Simulation summary

[ωB97M-V/C-PCM//B3LYP-D4] aqueous acid attack by H3O⁺ on cluster-modeled SiGe (SiH(OH)2-GeH3) with hydrolytic Si-Ge bond rupture, direct mechanism with no adduct intermediate, 3 additional explicit waters, etchant concentration 1 mol/L (remark: this method missed its lab check; probably too high, as the hydronium must stay beside the bond): Gibbs energy change ΔG for forming the prereaction complex from the separated reactants at 25 °C = 36.9 kJ mol⁻¹, ΔG_TS1 vs. isolated reactants (Si-O forms, Si-Ge breaks, H transfer, 25 °C) = 138.5 kJ mol⁻¹, intermediate free energy referenced to the free reactants (bond broken, entering group bonded to the centre, 25 °C) = 114.5 kJ mol⁻¹, Gibbs energy ΔG at 25 °C of transition state 2 (2 hydrogen transfers) referenced to infinitely separated reactants = 111.8 kJ mol⁻¹, product-complex free energy at 25 °C, referenced to the free reactants = -45.7 kJ mol⁻¹